First-principles data

Crystal & Symmetry & Case & Method & Computed minimum direct energy gap [eV] \\
\hline
ZnTiN$_2$ (zinc titanium nitride) & I$\bar{4}$2d, tetragonal & on the lattice of ZnHfN2 & HSE06 hybrid DFT & 3.538 \\
NaZnAsO4 & I-4 & -1% uniaxial strain along [100] & PBEsol+D3(BJ) & 3.320 \\